Calculated properties

r2SCAN gives Al3Sc in Pm-3m (L12 structure, in compression along [100], other stresses relaxed) a compressive Cauchy stress at a compressive strain of 0.8% of 1.56 GPa, a compressive Cauchy stress at a compressive strain of 2% of 3.94 GPa, a compressive Cauchy stress at a compressive strain of 4% of 7.87 GPa, a compressive Cauchy stress at a compressive strain of 6% of 11.6 GPa, a compressive Cauchy stress at a compressive strain of 8% of 15.1 GPa and a compressive Cauchy stress at a compressive strain of 10% of 18.1 GPa.